First-principles data

| crystal | system | functional | remark | result |
|---|---|---|---|---|
| unsupported (001) nanosheet comprising 6 cationic layers of m-ZrO₂ (P21/c) | 1 × (2 N replacing 3 O) per surface in a 27 Å² cell | one-shot HSE06 on r²SCAN+rVV10 orbitals and geometries | not checked against measurements; the k-mesh can miss a band edge | E_vac − E_VBM averaged over both surfaces 7.31 eV; EA (average of both surfaces) 3.00 eV; calculated bandgap (counting any surface states) 4.31 eV |
| substrate-free Hf₀.₅Zr₀.₅O₂ film with a thickness of 7 cation layers, cut parallel to the (010) plane of the polar Pca21 crystal | polar axis along c, alternating Hf and Zr planes, clean surfaces | r²SCAN+rVV10 | the same calculation in HSE06 missed its lab check; the k-mesh can miss a band edge | depth of the bulk valence band maximum below the higher of the two surface vacuum levels 7.78 eV; ionization energy (IE) from the bulk VBM to the lower of the two faces' vacuum levels 7.71 eV |
| substrate-free HfO₂ film with a thickness of 6 cation layers, cut parallel to the (100) plane of the polar Pca21 crystal | polar c axis, 2×1 supercell, clean surfaces | r²SCAN+rVV10 | the same calculation in HSE06 missed its lab check; the k-mesh can miss a band edge | average bulk-referenced IP of the two surfaces 8.04 eV |